| Compound | Space group | System | Method | Remark | Result |
|---|---|---|---|---|---|
| Y$_{3}$Ni$_{6}$Ga$_{2}$ | Im$\bar{3}$m | relaxed using the r2SCAN functional | LAK + Boltzmann transport with a constant mean free path | the same calculation in r2SCAN missed its lab check | ordinary weak-field Hall coefficient at 295 K (negative if electron-like) -0.177 ×10⁻¹⁰ m³/C |
| bare (0001)-oriented β-Si$_{3}$N$_{4}$ surface | - | surface Si atom (bonded to 3 N, and to N of the adsorbate; 0.2 Å below the adsorbate-free surface's top heavy atom) beside intact adsorbed HNMe2, adsorbate coverage of 0.67 per nm² | r2SCAN on r2SCAN+rVV10 geometries | the surface is metastable, as it has a lower form | Bader charge of Si (ground state) 3.03 e; Bader charge of Si (with the core hole, counting its charge) 2.92 e |
| SiO$_{2}$/4H-SiC(11$\bar{2}$0) | - | mean line of the regular O atoms inside the amorphous SiO2 in a stack | PBEsol on HSE06 geometries | one small model of the interface | standard deviation over atoms of the initial-state O 1s shift 0.13 eV |
| wurtzite-type GaN with yttrium substituted on 8.33% of the cation sites | - | (0001) film, 0% biaxial strain, one Ga$_{44}$Y$_{4}$N$_{48}$ SQS, single-domain | r2SCAN+rVV10 | not checked against measurements | elastic constant C11 322 GPa; elastic constant C12 137 GPa; elastic constant C13 109 GPa; elastic constant C33 333 GPa; elastic constant C44 86 GPa |
| amorphous SiO$_{2}$ surface bearing 4.1 OH groups per nm² | - | reaction [C2H3O2]* + Ru(EtCp)(dmpd) → dmpd* + [C2H3O2]Ru(EtCp) (Ru(EtCp)(dmpd) = (2,4-dimethylpentadienyl)(ethylcyclopentadienyl)ruthenium) at a full inhibitor layer of acetic acid (bound by AcOH + OH* → C2H3O2* + H2O; 3.4 per nm²), less one molecule per cell,, supercell area of 1.45 nm² | ωB97M-V//r2SCAN+rVV10 | not checked against measurements; one patch of a glass that a learned potential made; the slab has a lower form | reaction energy (from the separated reactants to the separated products) 1.91 eV |
| alpha-Al2O3 | R-3c | As on Al's site, charge +2 | r2SCAN | such values missed their lab check | initial-state O 1s binding-energy shift from the perfect crystal (mean over 3 atoms 1.8 Å from the defect's centre) 2.17 eV; initial-state O 1s binding-energy shift from the perfect crystal (mean over 3 atoms 1.9 Å from the defect's centre) 2.03 eV; initial-state O 1s binding-energy shift from the perfect crystal (mean over 3 atoms 3.2 Å from the defect's centre) 0.81 eV |
| zinc-blende Si$_{0.5}$Ge$_{0.5}$ | - | Si-site vacancy adjacent to substitutional B on the Si site (VSi–BSi), ordered alloy, lowest-energy configuration for each charge state | DD-r2SCAN | not checked against measurements | lowest principal value of the elastic dipole (positive if it expands the crystal) (charge 0) -19.0 eV; middle principal value of the elastic dipole (positive if it expands the crystal) (charge 0) -11.2 eV; highest principal value of the elastic dipole (positive if it expands the crystal) (charge 0) -8.0 eV |
| gaseous Ga(NMe2)2⁺ | - | singlet, cation of: bis(dimethylamido)gallium | ωB97X-D3(BJ) | - | Ga-N distance (center to ligand) 1.744 Å; N-Ga-N angle 180 degrees |
| V_O + 2 H near the a-HfO$_{2}$/a-In$_{3}$GaZn$_{2}$O$_{8}$ interface | - | a-In$_{3}$GaZn$_{2}$O$_{8}$ side of interface 2, d = 0.5 Å | HISS | one site in one model; shallow levels aren't counted; the passivant doesn't stay bonded at the defect; the defect moves or rebonds away from this site; its depth differs with its charge | stable charge with the Fermi level at the VBM of amorphous In3GaZn2O8 4 e; stable charge with the Fermi level at the CBM of amorphous In3GaZn2O8 2 e |
| amorphous HfO2 between TiN(001) electrodes with 5.2 more O per nm² | - | O vacancy (4.2 Å into the amorphous HfO2 from the electrode's outer plane; nearest its centre are O at 0.2 Å, Hf at 1.9 Å and Hf at 2.1 Å) in a stack | PBEsol on r2SCAN geometries | atoms' shifts narrowly missed their lab check; one small model of the interface; the stack has a lower, rebuilt form; includes a wider rearrangement of the stack; atoms move off their sites; the defect has rebonded away from its first site | initial-state O 1s binding-energy shift caused by the defect (one atom 0.2 Å from the defect's centre) 0.19 eV; initial-state Hf 4f binding-energy shift caused by the defect (one atom 1.9 Å from the defect's centre) 0.20 eV; initial-state Hf 4f binding-energy shift caused by the defect (one atom 2.1 Å from the defect's centre) 0.29 eV; initial-state Hf 4f binding-energy shift caused by the defect (one atom 2.2 Å from the defect's centre) 0.12 eV; initial-state O 1s binding-energy shift caused by the defect (one atom 2.3 Å from the defect's centre) 0.23 eV; initial-state O 1s binding-energy shift caused by the defect (one atom 2.4 Å from the defect's centre) 0.07 eV |
| HCl/m-ZrO$_{2}$($\bar{1}$11) at a coverage of 0.8 HCl per nm², starting from the clean surface | - | cell area 1.33 nm² | r2SCAN+rVV10 | from a provisional projection | mean ICOHP of the intact back bonds to Zr before the modification (surface O bonded to 1 H of the added atoms) -6.47 eV; mean ICOHP of the intact back bonds to Zr after the modification (surface O bonded to 1 H of the added atoms) -3.90 eV |
| gaseous B(CF3)3 | - | name: tris(trifluoromethyl)borane | binary-encounter-Bethe (BEB) theory on Hartree-Fock orbitals with an ωB97M-V threshold | not checked against measurements; its ionization threshold is unsure | total electron-impact ionization cross section at 200 eV 12.6 Å²; total electron-impact ionization cross section at 500 eV 8.58 Å²; total electron-impact ionization cross section at 1000 eV 5.54 Å² |
| gaseous Ta(NMe2)2 | - | - | PBE0-D3(BJ) | - | energy of the quartet relative to the doublet 11.8 kJ/mol |
| the reaction cyclo[C(CH2CH3)(SiCl2)CHCHCHCH]* → (EtCp)* + SiCl2* on Si-terminated NiSi2(111) | - | - | rev-vdW-DF2 | this method missed its lab check | activation barrier from the adsorbed reactant 1.37 eV |
| Ga-Zn-O in the amorphous phase (Ga:Zn at. ratio 1:1) | - | O atom (bonded to 2 Ga and 2 Zn; 3.12 Å from the defect) at an O vacancy holding one H (charge -1; as H on metal; the missing O was bonded to 2 Ga and 2 Zn; nearest metals Ga at 1.3 Å, Zn at 1.8 Å, Zn at 2.1 Å, Zn at 3.2 Å and Zn at 3.4 Å) | r2SCAN | such values missed their lab check; a learned potential made the glass; metals trap two of the electrons, and in HSE06 such forms are almost never as stable as charge +1 | quadrupole coupling C_Q of ¹⁷O -1.95 MHz; field-gradient asymmetry η 0.65 |
| otherwise H-saturated Ge(001)(2×1) | - | reaction SiH2I2(g) → SiH2I* + I* (dissociative adsorption) at the two atoms of one dimer (bare Ge and bare Ge), surface supercell of 2.56 nm² | HSE06-D3(BJ)//r2SCAN+rVV10 | not checked against measurements | adsorption energy before reaction (negative if bound) -0.92 eV; reaction energy (from the separated reactants to the product) -2.45 eV |
| the reaction CH3CH2CH2CH* → CH3CH2CH2C* + H* on Ru/Si-terminated CsCl-type RuSi(110) | - | - | rev-vdW-DF2 | - | C-H distance in the transition state (breaking bond) 1.57 Å; magnitude of the transition state's imaginary frequency (rigid slab) 692 cm-1; net Bader charge on the adsorbate in the transition state -0.95 e; zero-point correction to the forward barrier -0.10 eV |
| amorphous In-Ga-Zn-O (In:Ga:Zn = 2:1:2) | - | In atom (neighbours O at 2.11, 2.19, 2.20, 2.20, 2.21 and 2.62 Å; nearest metal Zn at 3.09 Å; 4.89 Å from the defect) at an O vacancy (charge +1; the missing O was bonded to 2 In and 2 Zn; nearest metals In at 2.3 Å, In at 2.3 Å, Zn at 2.7 Å, Zn at 3.1 Å and In at 3.7 Å) | r2SCAN | not checked against measurements; a learned potential made the glass; it may ionize in a larger cell; this method's Ga and In couplings were 30 to 70% too small in two measured radicals; the isotropic part lacks core polarization; this form is never the stable one in HSE06 | isotropic ¹¹⁵In hyperfine coupling 274 MHz; principal ¹¹⁵In hyperfine value (smallest in size) 272 MHz; principal ¹¹⁵In hyperfine value (middle in size) 272 MHz; principal ¹¹⁵In hyperfine value (largest in size) 279 MHz |
| wurtzite GaN alloyed with Ca and Sn at 12.5% and 12.5% of the cation sites, respectively | - | cell and ions relaxed to zero stress, single Ga$_{36}$Ca$_{6}$Sn$_{6}$N$_{48}$ SQS cell | r2SCAN | not checked against measurements | electromechanical coupling kt² 3.3 % |
| bare TiN(100) slab | - | WF6 adsorbed on a full inhibitor layer of aniline (bound by aniline → C6H6N* + ½ H2; 4.5 per nm²), less one molecule per cell,, supercell area of 1.78 nm² | r2SCAN+rVV10 | not checked against measurements; it binds more strongly between the inhibitors; the adsorbed precursor is ionized, so this holds only at about one per cell | molecular adsorption energy (negative if bound) -0.74 eV |
| the gas-phase dissociation TiF4(NCMe) → TiF3(NCMe) + F | - | NCMe: acetonitrile | B2GP-PLYP-D3(BJ)//ωB97X-D3(BJ) | not checked against measurements | bond dissociation energy at 0 K 5.38 eV |
| gas-phase dissociative ionization e⁻ + TaF5(NMe3) → TaF5 + NMe3⁺ + 2 e⁻ | - | - | PBE0-D3(BJ)//ωB97X-D3(BJ) | not checked against measurements | thermochemical threshold energy at 0 K 8.89 eV |
| gas-phase ion-pair formation e⁻ + Al(EtCp)Me2 → AlMe2⁺ + EtCp⁻ + e⁻ | - | - | PBE0-D3(BJ)//ωB97X-D3(BJ) | not checked against measurements | thermochemical threshold energy at 0 K 7.85 eV |
| the reaction H2O* → OH* + H* on Mo/Si-terminated tetragonal MoSi2(110) | - | - | harmonic transition-state theory on optB88-vdW//rev-vdW-DF2 | the same calculation in rev-vdW-DF2 missed its lab check on barriers | log10 of the forward rate constant in s⁻¹ (200 °C) 3.5; log10 of the forward rate constant in s⁻¹ (300 °C) 5.0; log10 of the forward rate constant in s⁻¹ (400 °C) 6.1; log10 of the backward rate constant in s⁻¹ (300 °C, per site at unit coverages) 1.1; log10 of the reaction probability per collision from the gas (300 °C) -4.3 |